## tetragonal ordered In₀.₅Al₀.₅P [P4̄m2], W-on-In substitution
HSE results
nearest-neighbour distance dNN of W (neighbour: P), charge -1: 2.35 Å
W displacement from the ideal lattice site, charge state -1: 0.02 Å